DFT (PBE) predicts that half-Heusler ScNiSb (species: Sb, start: crystal) has an energy to give off solid Sb of 1.69 eV per Sb atom and a mass that the first step gives off as Sb of 54.0 %. r2SCAN+rVV10 predicts that Ba₂SrSb₂ (space group Pnma, #62) (remark: the crystal is unstable) has an energy to give off solid Sb of 2.08 eV per Sb atom.